## W substitution for Ni at the (011) TB in MnP-type NiSi, solute concentration at the boundary of 1 atom/0.66 nm²
r2SCAN meta-GGA results
remark: not checked against measurements
E_seg at the most stable segregation site, relative to a substitutional site in bulk NiSi (negative if bound): -0.16 eV

## B atom replacing Si at the coincident-lattice interface between orthorhombic Pnma NiSi(010) and two graphene layers, substituting for Si 3.6 Å from the interface plane, one solute atom per 1.13 nm², matched at 4:21 surface cells, rotated by 12.6°, graphene strained by 2.4% and 1%
r2SCAN+rVV10 results
remark: not checked against measurements; an idealized interface, with no sites tried inside the graphene
ΔE_seg from a substitutional site in bulk NiSi (negative = attractive): -0.78 eV